Simulation summary

kesterite Ag2ZnGeS4 in I-4 / HSEsol / ΔHf: -0.5 eV per atom [measured: Ag2ZnGeS4 (phase not stated): formation enthalpy -448.9 kJ/mol (298.15 K, from equilibrium with GeS, Ge and ZnS, extrapolated from about 500 K, EMF of galvanic cells)]
triclinic Li6Fe2O7 in P-1 / r2SCAN+U / ΔHf: -1.9 eV per atom
tetragonal Nb3Au2 in I4/mmm / r2SCAN / ΔHf: -0.2 eV per atom
monoclinic ZnSb4O9 in P2/c / r2SCAN / ΔHf: -1.4 eV per atom
cubic WRh2Zn in Fm-3m / PBEsol / ΔHf: -0.1 eV per atom
tetragonal KAg2PS4 in I-42m / r2SCAN+rVV10 / ΔHf: -0.6 eV per atom
tetragonal NaBaTeF in P4/nmm / r2SCAN+rVV10 / ΔHf: -2.5 eV per atom
tetragonal Ni5SbTe2 in I4/mmm / r2SCAN+rVV10 / ΔHf: -0.2 eV per atom